First-principles data

r²SCAN gives ZrNb2Mn3 in P4/mmm a magnitude of CQ(Nb) of 22.5 MHz and a highest nuclear quadrupole resonance frequency of niobium of 3.75 MHz.
r²SCAN+rVV10 gives La3FeBi in P63/mmc a La–Fe nearest-neighbor distance of 2.69 angstrom and a La–Bi nearest-neighbor distance of 3.61 angstrom.
r²SCAN gives V4GaGeN2 in P-6m2 an energy width ΔE of the hyperbolic window of 0.00 eV and a mean imaginary dielectric constant ε₂ due to interband transitions at wavelengths of 800 to 2500 nm of 49.
r²SCAN gives BaYScO4 in Pnma a conduction-band effective mass along a of 1.2 m0, an electron effective mass along [010] of 1.3 m0 and an electron effective mass along c of 1.7 m0.
r²SCAN gives V4Ru5Pd in P4/mmm an average Bader charge of V of 1.15 e, an average Bader charge of Ru of -0.86 e and an average Bader charge of Pd of -0.33 e.
r²SCAN+rVV10 gives Li2SrPuCl8 in P2/m an average electron effective mass of 8.90 m0.
r²SCAN predicts that Sc6Te3Se2S in C2/m has an optical absorption per unit volume of a small spherical particle in water between 400 and 700 nm of 19 μm²/μm³ and an optical absorption per unit volume of a small spherical particle in water between 700 and 1350 nm of 7.2 μm²/μm³.
r²SCAN gives Dy2Al in Pnma a density of states at the Fermi level of 0.75 per eV per atom.
r²SCAN+U gives CaMnO3 in Cmcm an n-type DOS effective mass of 5.7 m0, an electron effective density of states (Nc) at 300 K of 3.4e+20 cm^-3, a spacing of the two lowest conduction bands in the spin channel of the CBM of 0.11 eV, an opposite-spin CB edge relative to the overall CB minimum of 0.58 eV, a mh of 2.8 m0 and a hole DOS effective mass of 3.3 m0.
r²SCAN+rVV10 predicts that EuGeBr4 in C2 has a saturation magnetization of 0.41 T.
r²SCAN predicts that Na2LiCuF6 in P21/c has a hull distance of 0.0 meV atom⁻¹, a crystal binding energy relative to isolated atoms of 3.86 eV atom⁻¹ and a D_calc of 3.57 g/cc.
r²SCAN predicts that Mg4Pt2Cu in R-3m has a reflectance at 450 nm of 62 %, a reflectance at 550 nm of 71 %, a reflectance at 633 nm of 76 % and a reflectance at 650 nm of 76 %.
r²SCAN predicts that YScCu in P-62m (remark: metallic, and in good metals electrons carry most of the heat) has a B/G ratio of 2.83, a longitudinal elastic wave velocity (vl) of 4.52 km s⁻¹, a shear-wave speed cs of 2.22 km s⁻¹, a Debye sound velocity vD of 2.49 km s⁻¹, a Debye characteristic temperature of 263 K and a minimum phonon thermal conductivity of 0.63 W/(m K).
r²SCAN gives SrAlSi5O2N7 in P1 a modulus of rigidity (G) of 74.9 GPa, a Young's modulus E of 193 GPa, a Poisson's ratio σ of 0.29, a D_calc of 3.27 g/cc, a hydrostatic bulk modulus of 144 GPa and a universal anisotropy index A^U of 1.5.
r²SCAN predicts that Ca2Ti7O16 in R-3 has a dE_g/dP of 12.4 meV/GPa, a theoretical band-gap deformation potential dE_g/d ln V of -2.59 eV, a theoretical direct-gap volume deformation potential aV of -2.58 eV and a hydrostatic bulk modulus of 209 GPa.
r²SCAN gives LaPdPt4 in F-43m a mean Bader atomic volume of lanthanum of 18.3 Å3, a mean Bader atomic volume of palladium of 18.3 Å3 and a mean Bader atomic volume of platinum of 18.2 Å3.
r²SCAN predicts that Ba2Pt4Zn3Ge in P-4m2 has an ε″ (interband, 3 eV) of 10 and an ε″ (interband, 5 eV) of 5.4.
r²SCAN+rVV10 gives C14H14IN3 in P-1 an energy separation between the two highest valence bands of 0.00 eV.
r²SCAN predicts that BaNbTeO6 in P-31c has a magnetization M of 0.0 μ_B/atom.
r²SCAN+rVV10 gives CsTlZnCl4 in P21/m an average electron effective mass of 0.75 m0.
r²SCAN predicts that La7Sn3N2 in Cmmm has a number of electrons in occupied 5p states per Sn atom of 2.9, a normalized first moment of the occupied Sn 5p projected density of states about EF of -1.81 eV, a number of electrons in occupied 2p states per N atom of 3.9 and a normalized first moment of the occupied N 2p projected density of states about EF of -3.25 eV.
r²SCAN+U+rVV10 shifted to the HSE06 gap gives Mn2PtBr8 in C2/m a theoretical offset of the absorption onset above the band gap of 0.06 eV, a direct absorption edge (α = 10 μm⁻¹) of 2.46 eV, an α_dir(589 nm) of 0.00 per μm and an ideal solar cell efficiency η (thickness L = 0.5 μm, direct absorption) of 14.5 %.
r²SCAN shifted to the HSE06 gap predicts that PbSeO4 in P21/c has a static refractive index n(0) of 1.95, a clamped-ion dielectric permittivity ε(∞) of 3.81, a RI at 589 nm of 1.99, an optical birefringence (λ → ∞) of 0.037, an optical anisotropy Δn (589 nm) of 0.037 and an Abbe number (νd) of 32. Measurements on it find a refractive index of 1.98 (at 589 nm, greatest principal value).
r²SCAN shifted to the HSE06 gap gives AgMnS2 in P-1 a theoretical offset of the absorption onset above the band gap of 0.83 eV, a direct absorption edge (α = 10 μm⁻¹) of 1.66 eV, an α_dir(589 nm) of 36 per μm and an ideal solar cell efficiency η (thickness L = 0.5 μm, direct absorption) of 10.0 %.